Computed values

Q: What does DFT-r2SCAN give for Zn_i at the 30° Ga-core Shockley partial in gallium(III) arsenide in F-43m (Burgers vector 1/6⟨112⟩, line along ⟨110⟩, glide plane (111), core structure: glide set, with its core atoms paired along the line, one defect per 16.0 Å of line) (remark: not checked against measurements; includes the potential of a charged line, which depends on the cell)?
A: The +2/0 charge-state transition energy at the dislocation core, referenced to the bulk valence band edge is 0.55 eV.